Simulation summary

## SrCaHfRuO6 (I-4)
PBE+rVV10L results
remark: doubtful: the cell and its end members may not have kept one structure
mixing energy relative to Sr2HfRuO6 and Ca2HfRuO6 in the I4/m structure: 4.856 meV per atom